DFT results

## Ti3VO8 in Cm, (001)-plane biaxial strain: +2%
PET-OMat-S (machine-learned potential) results
strain energy per atom: 8.301 meV per atom
⟨σ∥⟩ (tension positive): 5.257 GPa

## BiFeO3 in R3c, (10-10)-plane biaxial strain: +2%, cell clamped out of plane
DFT-LDA results
N(E) within ~0.2 eV of EF: 0.668 states/eV per atom
degree of spin polarisation around EF: -62.62 %
highest spin magnetic moment among all atomic sites: 2.284 μ_B
⟨σ∥⟩ (tension positive): 5.452 GPa
experimental value: unstrained BiFeO3 (R3c): ordered moment = 3.8 μB (for Fe, approximate)